First-principles data

crystal & functional & remark & distance to the nearest Co atom (at the easiest hop's saddle) [Å] & height above the clean surface's outermost atom (at the easiest hop's saddle) [Å] & Bader charge (at the easiest hop's saddle) [e] & magnitude of its Hirshfeld spin moment (at the easiest hop's saddle) [μB] \\
\hline
Mo monomer on Co(0001) with a quarter of the first-layer atoms replaced by Ru & RPBE & the added element's arrangement is assumed & 2.19 & 1.69 & 0.41 & 1.00 \\